CoIrPAs in Pmm2 / r²SCAN / density ρ 10.39 g/cm³ / average nearest-neighbor distance ⟨dNN⟩ 2.365 angstrom / unit-cell edge length a 3.521 angstrom / unit-cell parameter b 5.349 angstrom / c-axis lattice parameter 6.060 angstrom / ⟨dNN⟩ (Ir site, 8-fold coordination) 2.533 angstrom
cubic CsRbTeI6 in F-43m, #216, ε_[001] = +1.5%, uniaxial / PET-OMat-S (machine-learned potential) / V/N 49 Å^3/atom
tetragonal ordered HgS0.2Se0.8 in I-4m2, #119 / GGA-PBEsol / formation energy -0.2 eV atom⁻¹
hexagonal ordered Ti0.5Zr0.5N in P-6m2, #187 / DFT-LDA / V/N 10 Å^3/atom
rhombohedral Ga4Al3As7 in R3m, #160 / rSCAN / CBM effective mass 0.08 m₀
PtSn2S6, two-dimensional structure / revTPSS / ionization energy 6.4 eV
orthorhombic Na4SbNbAs4 in I222, #23 / HSEsol / calculated energy gap 1.7 eV
BN (boron nitride), two-dimensional structure, +2.25% equibiaxial in-plane strain / GGA-PBEsol (remark: without LO-TO splitting) / highest Γ-point phonon frequency 1239 cm⁻¹
cubic thallium iodide / r²SCAN / calculated minimum vertical band gap 2.431 eV; vs measured: TlI (Cmcm): band gap 2.79 eV
orthorhombic LiTiWO5 in Amm2, #38, ε_[001] = -1.5%, uniaxial / GGA-PBEsol / unit-cell edge length a 10.12 angstrom / unit-cell parameter b 3.807 angstrom / c-axis lattice parameter 9.563 angstrom / density ρ 5.744 g/cm³ / average nearest-neighbor distance ⟨dNN⟩ 1.873 angstrom / shortest O nearest-neighbour distance 1.796 angstrom
orthorhombic PbHgSTe in Pmm2, #25 / PET-OMAD-S (machine-learned potential) / V/N 29 Å^3/atom
Li5Ti2Ni5O12 in C2 / PBE+U / unit-cell edge length a 5.026 angstrom / unit-cell parameter b 8.948 angstrom / c-axis lattice parameter 9.831 angstrom / angle between the a and c axes of the conventional cell 101.2 deg
Nb5As6 in P63/mcm / PET-OMat-S (machine-learned potential) / bulk elastic modulus 89 GPa
orthorhombic CoPdF4 in Cmmm, #65, in the unit cell of CoNiF4 / GGA-PBE / highest spin moment of any atom 2.444 Bohr magnetons
SiPbN2F2 in Cmmm, at 2.5 GPa / GGA-PBEsol / V/N 12 Å^3/atom
monoclinic RuAl4 in C2/m, #12, pressure: 10 GPa / DFT-LDA / unit-cell edge length a 8.818 angstrom / unit-cell parameter b 2.877 angstrom / c-axis lattice parameter 6.250 angstrom / density ρ 5.093 g/cm³ / average nearest-neighbor distance ⟨dNN⟩ 2.549 angstrom / ⟨dNN⟩ (Ru site, 12-fold coordination) 2.638 angstrom
cubic Li8S3O in Pm-3m, #221, +1.5% (001) biaxial strain / GGA-PBE / density ρ 1.670 g/cm³ / average nearest-neighbor distance ⟨dNN⟩ 2.286 angstrom / shortest S nearest-neighbour distance 2.434 angstrom / maximum distance from S to its first-shell neighbors 2.441 angstrom / (001) out-of-plane strain -0.510 %
Ca2VN3 in C2/c, +2.25% biaxial strain in the (001) plane / GGA-PBEsol / energy relative to the unstrained structure 7.844 meV atom⁻¹ / average in-plane normal stress (+ tensile, − compressive) 3.911 GPa
Pb2TiHfO6 in P4/mmm / r²SCAN / formation energy -2.6 eV atom⁻¹
klockmannite CuSe in P63/mmc, +2% uniaxial strain along [0001] / PBE+D4 / DOS within ~0.4 eV of EF 0.329 states/eV per atom
rhombohedral Hf2Nb2MoC5 in R-3m, #166, in the unit cell of Ta2Nb2MoC5 / GGA-PBE / average nearest-neighbor distance ⟨dNN⟩ 2.219 angstrom / ⟨dNN⟩ (Hf site, 6-fold coordination) 2.265 angstrom
trigonal NbWS3Se in P3m1, #156, +2.4% (0001) biaxial strain / PBE+D3(BJ) / unit-cell edge length a 3.335 angstrom / c-axis lattice parameter 12.03 angstrom / density ρ 6.479 g/cm³ / average nearest-neighbor distance ⟨dNN⟩ 2.473 angstrom / shortest Se nearest-neighbour distance 2.556 angstrom / maximum distance from Se to its first-shell neighbors 2.556 angstrom
In3GaSe4, sheet, +2% biaxial strain in its plane / GGA-PBEsol / CBM effective mass 0.16 m₀
tetragonal VO2 (vanadium dioxide) in I4/m, #87 / DFT-LDA / highest spin moment of any atom 1.124 Bohr magnetons